Simulation summary

## HfZr2N3 (No. 139)
PET-OMat-S (machine-learned potential) results
volume: 12 Å³ per atom